{"formula": "Pd5BiSe2", "sg": "I4/mmm", "case": "sheet, 2 layers", "xc": "rVV10", "work function φ [eV]": 4.79}
{"formula": "monoclinic TcSrO3", "sg": "C2/m", "case": "(1 0 0) surface, 6.1 Å thick", "xc": "PBEsol+DMFT", "largest screened d-shell local moment in the paramagnetic phase [Bohr magnetons]": 0.019, "largest equal-time local magnetic moment of any d shell [Bohr magnetons]": 1.689}
{"formula": "trigonal AlGa3PSb3", "sg": "P3m1", "case": "(11-20) surface, 8.4 Å thick", "xc": "DFT-r2SCAN", "ionisation energy [eV]": 5.09}
{"formula": "cubic RuTaBa2O6", "sg": "Fm-3m", "xc": "DFT-r2SCAN", "electronic DOS in a window of about ±0.4 eV centered on the Fermi energy [states/eV per atom]": 0.298, "spin polarization P close to the Fermi level [%]": -83.52, "largest local spin magnetic moment μ_spin [Bohr magnetons]": 0.682}
{"formula": "monoclinic PdTi2Si2", "sg": "C2/m", "case": "neutral Si on the Pd site, 30-atom supercell, referenced to the pure elements", "xc": "DFT-r2SCAN", "formation enthalpy [eV]": 1.29}
{"formula": "trigonal PtSeTe", "sg": "P-3m1", "case": "nanosheet, 2-layer-thick film", "xc": "vdW-DF-C09", "work function φ [eV]": 5.12}
{"formula": "Mg2Pt5Au", "sg": "Pbam", "case": "neutral Au vacancy, 32-atom cell, from the pure elements", "xc": "PET-OMAD-S (machine-learned potential)", "formation enthalpy [eV]": 1.37}
{"formula": "cubic NbFeF6", "sg": "Fm-3m", "case": "neutral Fe vacancy, 32-atom supercell", "xc": "DFT-PBEsol", "electronic DOS in a window of about ±0.4 eV centered on the Fermi energy [states/eV per atom]": 0.427, "spin polarization P close to the Fermi level [%]": -95.19, "M_tot per cell [Bohr magnetons]": 10, "largest local spin magnetic moment μ_spin [Bohr magnetons]": 3.478}
{"formula": "MgAg2TiS4", "sg": "I-4", "case": "Br substituting for S, 1 in 16", "xc": "DFT-r2SCAN", "M_tot per cell [Bohr magnetons]": 1, "largest local spin magnetic moment μ_spin [Bohr magnetons]": 0.781}
{"formula": "monoclinic Ga2In2S5Se", "sg": "C2", "xc": "DFT-r2SCAN", "V/N [A^3/atom]": 20.8}
{"formula": "tetragonal AlSrBa2O", "sg": "P4/mmm", "xc": "r2SCAN+rVV10", "remark": "doubtful: the cell and its end members may not have kept one structure", "ΔE_mix vs. Pm-3m Ba3AlO and Pm-3m Sr3AlO [meV atom⁻¹]": 8.615}
{"formula": "monoclinic Pb3Sc2Ge", "sg": "Pm", "xc": "DFT-PBEsol", "V/N [A^3/atom]": 23.3}
{"formula": "cubic tellurium", "sg": "Pm-3m", "xc": "DFT-r2SCAN", "a [angstrom]": 3.191, "D_calc [g/cm³]": 6.524, "nearest-neighbor distance averaged over all atoms [angstrom]": 3.191, "shortest interatomic distance [angstrom]": 3.191, "experiment": "Te (γ-Se type, P3121): density = 6237 kg/m³"}
{"formula": "RhHfAs", "case": "(10-10)-oriented film, ca. 11 Å thick, in the ordered crystal's own setting, outermost Hf sites occupied by Ti", "xc": "DFT-r2SCAN", "work function φ [eV]": 3.72}
{"formula": "rhombohedral CoLa2Ba", "sg": "R3m", "xc": "PET-OMat-S (machine-learned potential)", "V/N [A^3/atom]": 37.4}
{"formula": "tetragonal Sn2IrRhBa", "sg": "I-4m2", "case": "(1 0 0) surface, 8.9 Å thick", "xc": "DFT-r2SCAN", "electronic DOS in a window of about ±0.2 eV centered on the Fermi energy [states/eV per atom]": 0.471}
{"formula": "Mg2HfIn", "sg": "P4/mmm", "case": "Ge substituting for In, 1 in 8", "xc": "DFT-r2SCAN", "electronic DOS in a window of about ±0.4 eV centered on the Fermi energy [states/eV per atom]": 0.401}
{"formula": "HfTiSSe3", "sg": "Pm", "case": "sheet, 3 layers", "xc": "HISS+SOC", "remark": "doubtful: this k-mesh is coarse for a metal", "E_vac − E_CBM [eV]": 5.30}
{"formula": "rhombohedral Cu2AuLa", "sg": "R3m", "case": "(11-20) surface, 4.3 Å thick", "xc": "DFT-r2SCAN", "nearest-neighbor distance averaged over all atoms [angstrom]": 2.600, "z_max − z_min of the slab's atomic positions [angstrom]": 2.310, "shortest interatomic distance [angstrom]": 2.416}
{"formula": "triclinic Ga6As4PSb", "sg": "P1", "xc": "DFT-PBEsol", "formation energy from the elements [eV atom⁻¹]": -0.15}
{"formula": "Sr2UCoO6", "sg": "Fm-3m", "xc": "DFT-PBEsol", "polycrystalline Poisson's ratio ν (Hill average)": 0.348, "longitudinal wave velocity of the polycrystalline aggregate [km s⁻¹]": 5.356, "polycrystalline shear wave velocity [km s⁻¹]": 2.587, "elastic-constant Debye temperature TD [K]": 364.2}
{"formula": "Sr5Ga5Bi", "sg": "P-6m2", "case": "In substituting for Bi, 1 in 4", "xc": "r2SCAN+SOC", "electronic DOS in a window of about ±0.4 eV centered on the Fermi energy [states/eV per atom]": 0.276}
{"formula": "wolframite-type scandium niobate", "case": "(1 1 0) surface, 11.0 Å thick", "xc": "HSE12s", "E_vac − E_CBM [eV]": 3.04}
{"formula": "monoclinic GaInPSb", "sg": "Cm", "case": "Cd incorporated on the In sublattice (next to 1 P and 3 Sb), site fraction 1/9", "xc": "MACE-MPA-0 (machine-learned potential)", "substitution energy E_sub [eV]": 0.17}
{"formula": "rhombohedral Cr2Ti2C3N", "sg": "R-3m", "case": "neutral Ti on the Cr site, 32-atom supercell, referenced to the pure elements", "xc": "DFT-r2SCAN", "remark": "doubtful: the cells may be in different spin or electronic states, so their differences needn't come from the stated change", "formation enthalpy [eV]": -2.51}
{"formula": "tetragonal Pd9Ti2Y", "sg": "P4/mmm", "xc": "vdW-DF2", "electronic DOS in a window of about ±0.4 eV centered on the Fermi energy [states/eV per atom]": 0.294}
{"formula": "Mo2S2SeTe", "case": "As substituting for S (site 2 of 2) in a sheet, 8.33% As", "xc": "r2SCAN+rVV10", "remark": "doubtful", "work function φ [eV]": 5.19}
{"formula": "YbAu2", "sg": "I4/mmm", "case": "(110) surface, 5.2 Å film", "xc": "SG4", "remark": "doubtful", "electronic DOS in a window of about ±0.2 eV centered on the Fermi energy [states/eV per atom]": 0.282}
{"formula": "cubic InTi3", "sg": "Fm-3m", "case": "neutral N at an interstitial site, 32-atom supercell", "xc": "DFT (LDA)", "electronic DOS in a window of about ±0.4 eV centered on the Fermi energy [states/eV per atom]": 1.523, "spin polarization P close to the Fermi level [%]": -6.02, "largest local spin magnetic moment μ_spin [Bohr magnetons]": 0.938}
{"formula": "monoclinic Al2TeSSe", "sg": "Cc", "xc": "DFT-PBEsol", "CBM effective mass [m_e]": 0.35}
{"formula": "trigonal Ga4PAs3", "sg": "P3m1", "case": "neutral As vacancy (site 2 of 6), 48-atom supercell", "xc": "DFT-HSE06", "remark": "doubtful", "M_tot per cell [Bohr magnetons]": 1, "largest local spin magnetic moment μ_spin [Bohr magnetons]": 0.125}
{"formula": "tetragonal ZnCu2Au", "sg": "I4/mmm", "case": "In incorporated on the Au sublattice, site fraction 1/8", "xc": "DFT-r2SCAN", "electronic DOS in a window of about ±0.4 eV centered on the Fermi energy [states/eV per atom]": 0.286}